When monoclinic HfPtSe4 [#10] is calculated with PET-MAD-S 1.6 (machine-learned potential) (remark: doubtful: it includes the strain energy of another functional's geometry), the formation energy per atom is -0.89 eV/atom.

When orthorhombic Pb3Ge3STe5 [#47] is calculated with SevenNet-0 (machine-learned potential), the formation energy per atom is -0.19 eV/atom.